First-principles data

PtPbI6 (space group C2/c, #15) | r²SCAN+rVV10 | theoretical direct band gap 1.04 eV
Zn2TeO5 (space group Cmcm, #63) | HSE06 | theoretical direct band gap 3.21 eV | theoretical energy gap including spin-orbit interaction 3.21 eV | theoretical density 5.68 g/cc | energy relative to competing phases 30 meV per atom